Computed values

compound & symmetry & case & method & DOS within ~0.2 eV of E$_F$ [states/eV per atom] \\
\hline
PbZnSe2 & R-3m & at 1.5 GPa & LDA & 0.083 \\